First-principles data

r2SCAN+rVV10 gives Na6ICl5 in C2/m an E_hull of 26 meV per atom, a cohesive energy of 3.24 eV/atom, a crystal density of 2.60 g/cm^3 and a SOC-corrected formation energy of -2.006 eV/atom.

r2SCAN+U predicts that Mg2CrO2(BO3) in Pbam has a max. atomic-sphere spin moment ms of 2.41 μ_B and an energy change from the most favourable altermagnetic order to the most favourable competing order of -0.7 meV per magnetic atom.

r2SCAN+U predicts that Sr3CoRu2O9 in P-3m1 has a net spin moment of 0.00 μ_B/atom.

r²SCAN gives Hf3Zr3IrSb2 in P-62m a ratio of absorption cross-section to particle volume for a small sphere suspended in water at wavelengths of 400 to 700 nm of 15 μm²/μm³ and a ratio of absorption cross-section to particle volume for a small sphere suspended in water at wavelengths of 700 to 1350 nm of 4.5 μm²/μm³.